DFT results

Within r²SCAN, K4PtO4 (space group I4/m) is found to have an energy above hull of 8 meV/atom.